With LDA, we obtain for a neutral magnesium-site vacancy (next to 1 Bi, 10 Mg and 1 Nb) in Mg₁₄NbBi [P-6m2, #187] (supercell size: 48 atoms) a density of states within about 0.4 eV of the Fermi energy of 0.506 states/eV per atom. Calculations on iron incorporated on the platinum sublattice in MgPt₂In [P4/mmm, #123] (site fraction 1/16) with MS-PBEl yield a density of states within about 0.4 eV of the Fermi energy of 0.310 states/eV per atom, a degree of spin polarisation around EF of -1.24 %, a total spin magnetic moment of the cell of 1.974 μB and a max. atomic spin moment ms of 2.385 μB. With MS-B86bl, we obtain for La₂PtCu₃Al₄ [C222, #21] a density of states within about 0.4 eV of the Fermi energy of 0.640 states/eV per atom. With HSE06, we obtain for a neutral Cu-on-Ca antisite in Ca2Cu2PAs [P-6m2] (24-atom cell) a density of states within about 0.4 eV of the Fermi energy of 0.103 states/eV per atom. With r2SCAN, we obtain for a neutral interstitial hydrogen atom in La₅GeSe₄ [I4/m, #87] (supercell size: 30 atoms) a density of states within about 0.4 eV of the Fermi energy of 0.453 states/eV per atom. With MS-PBEl, we obtain for a neutral sulfur-site vacancy (next to 2 Mo and 1 Ta) in a sheet of TaMo₂S₆ (supercell size: 27 atoms) a density of states within about 0.4 eV of the Fermi energy of 0.254 states/eV per atom. With r2SCAN+SOC, we obtain for antimony incorporated on the tungsten sublattice in D019 WIr₃ [P6₃/mmc, #194] (x_Sb = 16.7%) a density of states within about 0.4 eV of the Fermi energy of 0.539 states/eV per atom. Calculations on MgAu₂Sn [P4/mmm, #123] with PBEsol yield a density of states within about 0.4 eV of the Fermi energy of 0.334 states/eV per atom. With PBEsol, we obtain for a neutral aluminum-site vacancy (next to 2 Al) in Y₃CuAl₃ [P-1, #2] (supercell size: 28 atoms) a density of states within about 0.4 eV of the Fermi energy of 0.935 states/eV per atom. With PBEsol, we obtain for lanthanum incorporated on the barium sublattice in BaCaPtAl [R3m, #160] (site fraction 1/7) a density of states within about 0.4 eV of the Fermi energy of 0.898 states/eV per atom. Calculations on Ga₃AlP₂Sb₂ [P3m1, #156] with HSEsol yield a density of states within about 0.4 eV of the Fermi energy of 0.031 states/eV per atom. Calculations on a neutral interstitial nitrogen atom in Pt₄Cu₃Sn [I4/mmm, #139] (supercell size: 32 atoms) with optB88-vdW yield a density of states within about 0.4 eV of the Fermi energy of 0.391 states/eV per atom.